Simulation summary

We ran r²SCAN+U on delafossite CoPtO2 and found that its states at the Fermi level per eV per atom of its element (Co 3d) is 0.010, its states at the Fermi level per eV per atom of its element (Pt 5d) is 0.29 and its states at the Fermi level per eV per atom of its element (O 2p) is 0.009. We ran DFT-r2SCAN on monoclinic Ag1 Li2 O7 P2 (C2/c, no. 15) and found that its electrons per atom (filled shells, Ag 4d) is 9.4, its band centre from the valence band top (filled shells, Ag 4d) is -3.11 eV, its electrons per atom (filled shells, P 3p) is 1.1, its band centre from the valence band top (filled shells, P 3p) is -5.80 eV, its electrons per atom (filled shells, O 2p) is 5.1 and its band centre from the valence band top (filled shells, O 2p) is -3.52 eV. We ran DFT-r2SCAN on Zn2VIO7 (Pc) and found that its field gradient Vzz (V) is 2.28 ×10²¹ V/m², its field gradient's asymmetry (V) is 0.48, its quadrupole coupling size (V) is 2.86 MHz, its highest NQR line (V) is 0.599 MHz, its field gradient Vzz (I) is -54.3 ×10²¹ V/m² and its field gradient's asymmetry (I) is 0.07. We ran r²SCAN+SOC on K2MgCl4 (I4/mmm) and found that its valence spin splitting is 0.00 meV, its valence spin splitting coefficient α is 0.00 eV Å, its conduction spin splitting is 0.00 meV and its conduction spin splitting coefficient α is 0.00 eV Å.